DFT (r2SCAN) predicts that the (001) face of orthorhombic CaZrO3 [Pnma] (remark: with the H2O split) has an adsorption energy of H2O at a cation site of -1.75 eV and a cation-site adsorption energy of CO relative to that of H2O of 1.38 eV.